Calculated properties

* CoAl3O6(0001) slab (#146), treated as non-magnetic: r2SCAN (remark: may be polar) surface energy σ 2.16 J/m²
* PrTa3O9 (P21/m): r2SCAN heat of formation -3.30 eV atom⁻¹
* Sc4SeS5 (C2/m): r2SCAN calculated VBM–CBM gap 0.44 eV
* Ni2In-type Zr2Al: r²SCAN, from the Fermi surface mean plasma energy ħω_p 3.91 eV